[r2SCAN + Landauer transport] Si at the (21-31) twin boundary in hcp Ru, substituting for Ru, 3.21 solute atoms per nm² (remark: this method missed its lab check on pure metals' clean boundaries; the solute changed the boundary's structure; may not be converged): solute contribution to the specific grain boundary resistance = 0.217 fΩ m², area-specific resistance = 0.984 fΩ m², mean electron reflection probability = 59.8 %, Landauer conductance per unit area = 0.6082 ×10¹⁵ S/m²
[r2SCAN on HSE06 geometries] diamond cubic Si (Fd-3m), Pt on Si's site next to interstitial Li, charge 0, spin 1/2, about C1 symmetry, nucleus: Pt with 4 Si at 2.34 to 2.36 Å and 1 Li at 2.50 Å, part of the defect and with the most spin (remark: transition-metal guests' couplings missed their lab check; the ground state is unsure; the orbital term is left out, and may be large; in a test radical the isotropic part was over 25% off the all-electron value): ¹⁹⁵Pt dipolar hyperfine constant A_dip (A∥ = A_iso + 2A_dip) = 244 MHz
[r²SCAN] diffusion of the pair of substitutional As and a vacancy on Si sites along the Σ5 (310)[001] symmetric tilt grain boundary in fluorite CoSi2 (remark: not checked against measurements): point-defect segregation energy from bulk CoSi2 (negative if exothermic) = -1.76 eV
[LDA] Pca2₁ ZrO2, (011)-oriented film under +3% epitaxial (biaxial) strain, coherent switching in which polar and spacer layers interchange (remark: not checked against measurements): transition-state energy for polarization switching, relative to the initial polar state = 44.6 meV per formula unit, ½ΔP on switching, c-axis component = 49.0 μC/cm2